Computed values

r²SCAN predicts that Cl on O's site next to F on O's site in alpha-Al2O3 (R-3c) (charge 0) has a Bader charge of one Al atom 1.3 Å from the defect center of 1.27 e, a Bader charge of one Al atom 2.1 Å from the defect center of 2.51 e, an avg. Bader charge (2 O sites, 2.4 Å from defect center) of -1.65 e, a Bader charge of one Al atom 2.7 Å from the defect center of 2.50 e, a Bader charge of one O atom 2.7 Å from the defect center of -1.70 e and a q_Bader(Al) for one atom 2.9 Å from the defect center (lower of 2 distinct values at this distance) of 2.37 e.